Computed values

wurtzite AlN, Zr on the Al site paired with the H interstitial, Cs-symmetric defect, net charge 0 by PBEsol at r²SCAN's lattice => ⟨d(H–Al)⟩ over 2 Al neighbors of the defect H 1.824 Å